{"formula": "tetragonal SrIrBN", "sg": "No. 129", "xc": "HSE12", "calculated energy gap [eV]": 0.00}
{"formula": "VFe2Pt3", "sg": "P4/mmm", "case": "(110) surface, 7.6 Å film", "xc": "GGA-PBEsol", "remark": "doubtful", "electron work function [eV]": 4.93}
{"formula": "Ca2ZrO4", "sg": "Pbam", "xc": "r²SCAN+D3(BJ)-ATM", "V/N [Å³/atom]": 13.1}
{"formula": "W5MoNi2", "sg": "P-4m2", "xc": "HSE", "Debye characteristic temperature from elastic data [K]": 393.2}